First-principles data

compound; case; functional; remark; surface-normal component of the infrared intensity per cell [km/mol]
hydroxylated α-cristobalite SiO2(101) (single silanols, 4.9 OH/nm²); "band of the O-H stretch of hydrogen-bonded OH bonded to Si (the higher in wavenumber of 2 such; one mode per cell) at the reacting site before the step O-Mo(NMe2)3* → O-MoH(NMe2)2* + MeN=CH2 (earlier: Mo(NMe2)4 binds at O-H and loses NMe2 as HNMe2), 1.6 nm² per periodic cell"; rev-vdW-DF2; not checked against measurements; 13